tetragonal P42/nmc phase of ZrO2 in which lanthanum replaces 12.5% of the cations, filling consecutive cation planes normal to the polar phase's b axis one at a time, and 3.12% of the oxygen atoms are removed for charge balance, fully relaxed Zr28La4O62 supercell by DFT-LDA (remark: not checked against measurements; the tetragonal cell is distorted, and is tetragonal only on average) => mean optical permittivity 5.43
charge-compensated Be-doped tetragonal ZrO2 (P42/nmc) with Be on 9.38% of cation sites and vacancies on 4.69% of O sites, relaxed lattice parameters and positions (zero stress), one Zr29Be3O61 SQS, no configurational averaging by DFT-LDA (remark: not checked against measurements; the tetragonal cell is distorted, and is tetragonal only on average) => mean optical permittivity 5.21
O-deficient, Sc-doped monoclinic ZrO2 (P21/c), 12.5% of cation sites holding Sc and 3.12% of O sites empty for charge neutrality, relaxed lattice parameters and positions (zero stress), one Zr28Sc4O62 SQS, no configurational averaging by DFT-LDA (remark: not checked against measurements) => mean optical permittivity 5.17
tetragonal (P42/nmc) Hf0.5Zr0.5O2 with W on 12.5% of the cation sites and compensating vacancies on 6.25% of the cation sites, stress-free, one quasi-random Zr14Hf12W4O64 cell by hybrid DFT (HSE06) (remark: not checked against measurements; the tetragonal cell is distorted, and is tetragonal only on average) => mean optical permittivity 4.59